{"formula": "Zr2SrBaO6", "sg": "No. 44", "case": "P = 16 GPa", "xc": "PBEsol", "mean atomic volume [Å3/atom]": 13}
{"formula": "Be2HgCdTe4", "sg": "No. 156", "xc": "LAK", "remark": "doubtful: it includes the strain energy of another functional's geometry", "formation energy from the elements [eV atom⁻¹]": -0.2}
{"formula": "Co2PdPt", "sg": "No. 12", "xc": "PBEsol", "D_calc [g cm⁻³]": 13.49, "mean distance to the closest neighbouring atom [Å]": 2.603, "a [Å]": 8.602, "unit-cell parameter b [Å]": 2.656, "unit cell dimension c [Å]": 4.591, "β (conventional cell) [°]": 100.3}
{"formula": "Al4VNbSc2Sb4", "sg": "No. 21", "xc": "rSCAN", "remark": "doubtful: it includes the strain energy of another functional's geometry", "formation energy from the elements [eV atom⁻¹]": -0.2}
{"formula": "27R-SiC", "sg": "R3m", "case": "-1.2% biaxial strain in the (0001) plane", "xc": "PBEsol", "mh* (harmonic average over directions) [m_0]": 0.730, "strain energy [meV/atom]": 5.770, "mean biaxial stress (tension positive) [GPa]": -7.531, "expt.": "unstrained SiC (phase not stated): hole mass = 1 m_e"}
{"formula": "LuAuSn", "sg": "P63mc", "case": "at 3 GPa", "xc": "PBE", "electronic density of states at the Fermi level N(EF) [states/eV per atom]": 0.147}
{"formula": "Ga3AlP4", "sg": "No. 215", "xc": "PBEsol", "remark": "without LO-TO splitting", "highest-frequency Γ mode without LO–TO splitting [cm^-1]": 430}
{"formula": "Bi2SrO6", "sg": "No. 162", "case": "uniaxial [0001] strain of +3%", "xc": "PBEsol", "remark": "without LO-TO splitting", "highest-frequency Γ mode without LO–TO splitting [cm^-1]": 552}
{"formula": "Ga2NP", "sg": "No. 187", "xc": "PBE+D3(BJ)", "formation energy from the elements [eV atom⁻¹]": 0.4}
{"formula": "NbMoSe4", "sg": "P-6m2", "case": "-3.6% biaxial strain in the (0001) plane", "xc": "GFN1-xTB (tight binding)", "remark": "doubtful: it relaxed to a cell whose proportions differ from the given one's by over 8%", "mean atomic volume [Å3/atom]": 18}
{"formula": "Mo3ZrS8", "sg": "No. 25", "case": "under biaxial strain of +1.2% in the (010) plane", "xc": "rev-vdW-DF2", "remark": "doubtful: the average over energy may be far from the value at the Fermi level itself, and can even change the other way", "electronic density of states near the Fermi level (within about 0.4 eV) [states/eV per atom]": 0.308}
{"formula": "InBi2N3", "sg": "No. 164", "xc": "PBEsol", "lowest zone-center optical phonon frequency (negative if imaginary) [cm^-1]": -107.1}
{"formula": "InAlO3", "sg": "No. 161", "case": "uniaxial [11-20] strain of -4.5%", "xc": "LDA", "mean atomic volume [Å3/atom]": 10}
{"formula": "cubic perovskite MgKF3", "sg": "No. 221", "case": "ε_biax = +1% in the (110) plane, all other strains zero", "xc": "GW (G₀W₀@PBE)", "computed VBM–CBM gap [eV]": 10.9}
{"formula": "SnTiSr2O6", "sg": "No. 225", "case": "under biaxial strain of +2% in the (001) plane", "xc": "PBEsol", "computed VBM–CBM gap [eV]": 3.0}
{"formula": "ScInGaN3", "sg": "P3m1", "xc": "PBE", "CBM effective mass [m_0]": 0.16}
{"formula": "BeCd2HgSe4", "sg": "Pmm2", "xc": "PBEsol", "formation energy from the elements [eV atom⁻¹]": -0.5}
{"formula": "Hg3Zn3Se2Te4", "sg": "No. 156", "xc": "PBE+D3(BJ)", "remark": "doubtful: it includes the strain energy of another functional's geometry", "formation energy from the elements [eV atom⁻¹]": -0.2}
{"formula": "RuTaO4", "sg": "No. 65", "xc": "PBE", "remark": "doubtful: it includes the strain energy of another functional's geometry", "formation energy from the elements [eV atom⁻¹]": -1.9}
{"formula": "Ni4Co2FeMn", "sg": "No. 25", "case": "under biaxial strain of +2.25% in the (001) plane", "xc": "MACE-MPA-0 (machine-learned potential)", "strain energy [meV/atom]": 6.870, "mean biaxial stress (tension positive) [GPa]": 4.101}
{"formula": "CoFeSi", "sg": "No. 164", "case": "ε_biax = +2.4% in the (0001) plane, all other strains zero", "xc": "PBE", "maximum local spin moment [Bohr magnetons]": 2.746, "mean biaxial stress (tension positive) [GPa]": 11.22}
{"formula": "GeSb2SeTe3", "sg": "No. 160", "case": "uniaxial [0001] strain of -1.2%", "xc": "PBEsol", "mean atomic volume [Å3/atom]": 28}
{"formula": "MnBiO3", "sg": "No. 99", "xc": "PBEsol", "mean atomic volume [Å3/atom]": 12}
{"formula": "VTaO5", "sg": "No. 12", "case": "under biaxial strain of +2% in the (001) plane", "xc": "HSE03", "computed VBM–CBM gap [eV]": 2.4}
{"formula": "Al2GaN3", "sg": "No. 156", "xc": "PBEsol", "mean atomic volume [Å3/atom]": 11}
{"formula": "CdZn2Sn", "sg": "F-43m", "xc": "r²SCAN+D3(BJ)", "remark": "doubtful: the k-mesh, or the interpolation on it, may be too coarse", "electronic density of states near the Fermi level (within about 0.2 eV) [states/eV per atom]": 0.324}
{"formula": "GaAs", "case": "ultrathin sheet", "xc": "r2SCAN", "electron affinity χ [eV]": 4.8}
{"formula": "NbSe2", "sg": "No. 194", "case": "P = 1 GPa", "xc": "PBE+D3(BJ)", "relative volume change [%]": -1.873}
{"formula": "Si2GeO6", "sg": "C222", "case": "+2% biaxial strain in the (001) plane, other dimensions held", "xc": "PBE+D3(BJ)", "CBM effective mass [m_0]": 1.76}
{"formula": "PtCoFe2", "sg": "No. 47", "xc": "EAM (force field)", "shear modulus (VRH average) [GPa]": 40.50, "modulus of elasticity (Hill average) [GPa]": 112.5, "Poisson's ratio (Voigt–Reuss–Hill average)": 0.390, "longitudinal wave speed cL in a polycrystal [km s⁻¹]": 4.195, "S-wave velocity of the polycrystalline material [km s⁻¹]": 1.785, "elastic-constant Debye temperature TD [K]": 262.8}
{"formula": "CrFeO3", "sg": "R3c", "xc": "vdW-DF-cx", "maximum local spin moment [Bohr magnetons]": 3.587}
{"formula": "NbTaSb2O10", "sg": "No. 6", "xc": "r2SCAN", "formation energy from the elements [eV atom⁻¹]": -2.2}